DFT results

Task: estimate the r2SCAN shifted to the HSE06 gap result for Er4(Te4O10)(SO4)4 [P-1].
Answer: refractive index at 589 nm (at 30° from b) 1.74, refractive index at 589 nm (at 18° from a) 1.81 and refractive index at 589 nm (at 12° from c) 1.85

Task: estimate the r2SCAN shifted to the HSE06 gap result for LiSr3OsO6 [R-3c].
Answer: refractive index at 589 nm (across c) 2.14 and refractive index at 589 nm (along c) 2.25

Task: estimate the r2SCAN+U shifted to the HSE06 gap result for ZnCrRhO4 [#74].
Answer: refractive index at 589 nm (along a) 2.31, refractive index at 589 nm (along b) 2.37 and refractive index at 589 nm (along c) 2.32

Q: What does r2SCAN shifted to the HSE06 gap give for Mg2B24C [#118]?
A: The refractive index at 589 nm (across c) is 2.90 and the refractive index at 589 nm (along c) is 2.86.

Q: What does r2SCAN shifted to the HSE06 gap give for AgCrSe2 [#160]?
A: The refractive index at 589 nm (across c) is 4.15 and the refractive index at 589 nm (along c) is 4.06.

Task: estimate the r2SCAN+rVV10 shifted to the HSE06 gap result for Fr2CrSe2 [Ibam].
Answer: refractive index at 589 nm (along a) 2.19, refractive index at 589 nm (along b) 2.33 and refractive index at 589 nm (along c) 2.34

Task: estimate the r2SCAN shifted to the HSE06 gap result for LaMgCuP2 [#156].
Answer: refractive index at 589 nm (across c) 4.51 and refractive index at 589 nm (along c) 5.18

Task: estimate the r2SCAN shifted to the HSE06 gap result for AlTaO4 [#30].
Answer: refractive index at 589 nm (along a) 2.11, refractive index at 589 nm (along b) 2.11 and refractive index at 589 nm (along c) 2.00

Task: estimate the r2SCAN+rVV10 shifted to the HSE06 gap result for Cu2GaAlTe4 [#82].
Answer: refractive index at 589 nm (across c) 3.62 and refractive index at 589 nm (along c) 3.66

Task: estimate the r2SCAN shifted to the HSE06 gap result for Zr2FePdSb2 [I-42d].
Answer: refractive index at 589 nm (across c) 6.23 and refractive index at 589 nm (along c) 6.30

Q: What does r2SCAN+rVV10 shifted to the HSE06 gap give for CaNb2F12 [C2]?
A: The refractive index at 589 nm (nearly perpendicular to the ab plane) is 1.56, the refractive index at 589 nm (at 5° from a) is 1.58 and the refractive index at 589 nm (along b) is 1.58.

Task: estimate the r2SCAN shifted to the HSE06 gap result for AgCu3Cl4 [#121].
Answer: refractive index at 589 nm (across c) 2.13 and refractive index at 589 nm (along c) 2.12